DFT results

Calculations on intermetallic Tl5Sn3 (P4/mmm) with TM yield a theoretical bandgap energy of 0.00 eV.
Calculations on Mg3As2 (C2/m) with r²SCAN yield a theoretical bandgap energy of 1.54 eV. Experiment gives Mg3As2 (cubic, Ia-3) a band gap of 2.6 eV.
With DD-r²SCANH, we obtain for Al2STe2 (Imm2) a theoretical bandgap energy of 3.62 eV.
With HSE, we obtain for TaNb3P4 (Cm) a theoretical bandgap energy of 0.00 eV.
With r²SCAN+D3(BJ), we obtain for CH7P7O4 (Pc) ((100)-plane biaxial strain: -1%) a theoretical bandgap energy of 1.37 eV.
Calculations on intermetallic TaZnGa2 (P4/mmm) with MS2 yield a theoretical bandgap energy of 0.00 eV.
Calculations on the barium indium tin arsenide Ba2InSnAs (P21/m) with PBEsol+D3(BJ) yield a theoretical bandgap energy of 0.00 eV.
With GGA-PBEsol, we obtain for the thorium zirconium titanium oxide ThZrTiO6 (Cm) (+0.8% strain applied along the [100] axis) a theoretical bandgap energy of 3.27 eV.